Calculated properties

Boltzmann equation in r2SCAN+U+rVV10 gives O1-cobalt(IV) oxide a coherence fraction κ$_C$/κ$_L$ at room temperature (r2SCAN+U, BTE) of 0.06 % and a mean fractional linewidth ⟨Γ/ω⟩ at room temperature from the r2SCAN+U phonon Boltzmann equation of 0.30 %.
Boltzmann equation in r2SCAN+U gives inverse spinel FeGa$_2$O$_4$ (space group Imma) a coherence fraction κ$_C$/κ$_L$ at room temperature (r2SCAN+U, BTE) of 2.27 % and a mean fractional linewidth ⟨Γ/ω⟩ at room temperature from the r2SCAN+U phonon Boltzmann equation of 1.52 %.
Boltzmann equation in r2SCAN+U predicts that Ba1 Ni1 O6 Te1 (space group P312) has a coherence fraction κ$_C$/κ$_L$ at room temperature (r2SCAN+U, BTE) of 1.13 %, a ratio of the largest to the smallest principal lattice thermal conductivity at room temperature in r2SCAN with a Hubbard U correction of 2.07, a lattice thermal conductivity along the least conductive direction at room temperature (r2SCAN+U) of 5.27 W/mK, a r2SCAN+U average phonon linewidth-to-frequency ratio at room temperature of 0.8 % and a κ$_l$,avg (300 K, phonon BTE, r2SCAN+U) of 9.02 W/mK.
Boltzmann equation in r2SCAN+U gives wolframite-type manganese(II) molybdate a coherence fraction κ$_C$/κ$_L$ at room temperature (r2SCAN+U, BTE) of 7.67 % and a mean fractional linewidth ⟨Γ/ω⟩ at room temperature from the r2SCAN+U phonon Boltzmann equation of 2.36 %.
Boltzmann equation in r2SCAN+U predicts that LiNbO3-type zinc metatitanate has a coherence fraction κ$_C$/κ$_L$ at room temperature (r2SCAN+U, BTE) of 11.08 %, a lattice thermal conductivity anisotropy κ$_{max}$/κ$_{min}$ at room temperature (r2SCAN+U, BTE) of 1.13, a lowest directional κ$_L$ at room temperature (r2SCAN+U, phonon BTE) of 5.25 W/mK, a mean fractional linewidth ⟨Γ/ω⟩ at room temperature from the r2SCAN+U phonon Boltzmann equation of 3.33 % and an average κ$_{lat}$ (r2SCAN+U, 300 K) of 5.47 W/mK.
Boltzmann equation in r2SCAN+U gives O5 Sr1 V2 (space group Pmmn) a coherence fraction κ$_C$/κ$_L$ at room temperature (r2SCAN+U, BTE) of 3.51 % and a mean fractional linewidth ⟨Γ/ω⟩ at room temperature from the r2SCAN+U phonon Boltzmann equation of 1.52 %.
Boltzmann equation in r2SCAN+U predicts that Ni4Ta2O9 (space group P-3c1) has a coherence fraction κ$_C$/κ$_L$ at room temperature (r2SCAN+U, BTE) of 5.44 % and a mean fractional linewidth ⟨Γ/ω⟩ at room temperature from the r2SCAN+U phonon Boltzmann equation of 2.10 %.
Boltzmann equation in r2SCAN+U predicts that NaCrGe$_2$O$_6$ pyroxene has a coherence fraction κ$_C$/κ$_L$ at room temperature (r2SCAN+U, BTE) of 12.16 % and a mean fractional linewidth ⟨Γ/ω⟩ at room temperature from the r2SCAN+U phonon Boltzmann equation of 2.33 %.